Simulation summary

r²SCAN run on LaYIr2H4 (No. 38) finished: net magnetization = 0.00 μB per atom
r²SCAN run on YRh6Si3P (No. 187) finished: theoretical density = 8.67 g cm⁻³, energy above the convex hull of competing phases = 19 meV per atom, cohesion energy = 5.95 eV/atom, total DOS at the Fermi energy = 0.28 per eV per atom
the learned potential PET-OMATPES, at its own relaxed structure and not DFT's run on CaAcNiN (No. 63) finished: MLIP-relaxed volume = 20.93 A^3/atom, formation energy (MLIP relaxation, no DFT) = -0.670 eV/atom, energy above the convex hull after relaxation with a machine-learned potential alone = 50 meV per atom
r2SCAN+U run on Li2FeO3 (No. 71) finished: average volume per atom = 8.3 A^3/atom
r2SCAN+rVV10 run on Cs4KThP3 (C2/m) finished: theoretical density = 4.03 g cm⁻³, energy above the convex hull of competing phases = 12 meV per atom, cohesion energy = 3.02 eV/atom
HSE06 run on GaSnO(BO3) (No. 62) finished: calculated direct band gap = 4.06 eV, calculated electronic band gap E_g with SOC included = 3.95 eV
r2SCAN+D4, averaged at 300 K run on 1T-germanium disulfide finished: mean hole effective mass m_h* = 0.57 mₑ
G₀W₀@r2SCAN run on KMgHF2 (No. 123), start: r²SCAN finished: minimum direct gap from r²SCAN-based G₀W₀ = 9.93 eV, minimum direct gap minus fundamental gap from G0W0 on top of r2SCAN = 0.25 eV
PBEsol run on niobium monohydride (No. 119) finished: room-temperature resistivity = 9.5 micro-ohm cm
r2SCAN, of the electrons alone, at long wavelengths run on RbBe2(BO3)F2 (R32) finished: linear birefringence = 0.072, refraction index = 1.482 [expt.: size of the birefringence 0.08 (single crystal, at 200 nm)]
r2SCAN, from the optical spectrum run on AgNb2S4 (No. 156) finished: plasma frequency ω_p of the free electrons = 2.38 eV
phonons alone in PBEsol, at 300 K run on La2IrI (No. 164) finished: electronic mean free path ℓ at T = 300 K = 6.8 nm
DD-RSH-CAM with spin-orbit coupling run on PbBrCl3 (No. 12) finished: calculated E_g = 4.08 eV
r²SCAN run on Cu3Al (P63/mmc) finished: net magnetization = 0.00 μB per atom
r²SCAN run on CsLiCd2Bi2 (No. 164), temperature: 300 finished: intrinsic Seebeck coefficient S at 300 K (consensus of both scattering models) = -48 μV K⁻¹
HSE06 run on NaHTeO3 (No. 2) finished: heat of formation = -1.20 eV/atom
r2SCAN+rVV10 run on MgGa2Br8 (No. 147) finished: net magnetization = 0.00 μB per atom
r²SCAN run on Ac2Zr3O9 (No. 51) finished: net magnetization = 0.00 μB per atom
r2SCAN+D4 run on antimony sulfobromide (No. 62) finished: maximum zone-center phonon frequency (no LO–TO splitting) = 328 cm⁻¹, position of the strongest Raman peak between 150 and 450 cm⁻¹ = 323 cm⁻¹, Raman scattering efficiency of the strongest peak in the 150–450 cm⁻¹ range = 2982.5 10⁻⁹ per cm and steradian, total Raman scattering efficiency in the 150–450 cm⁻¹ range (excluding LO modes) = 5697.8 10⁻⁹ per cm and steradian, integrated intensity of the strongest Raman peak between 150 and 450 cm⁻¹ relative to the total above 50 cm⁻¹ (LO modes excluded) = 23 %
r²SCAN run on Zr6MoBi2 (P-62m) finished: theoretical density = 8.57 g cm⁻³, energy above the convex hull of competing phases = 14 meV per atom, cohesion energy = 5.22 eV/atom, total DOS at the Fermi energy = 0.59 per eV per atom
r2SCAN+rVV10 run on Cs2TeI2Cl4 (No. 139) finished: net magnetization = 0.00 μB per atom
PBEsol run on Y3CS2 (No. 164) finished: theoretical density = 4.99 g cm⁻³, total DOS at the Fermi energy = 0.24 per eV per atom
PBE run on ordered InSe0.5S0.5 (No. 166) finished: net magnetization = 0.00 μB per atom
r²SCAN run on NbRh2B2 (No. 9) finished: calculated E_g = 0.00 eV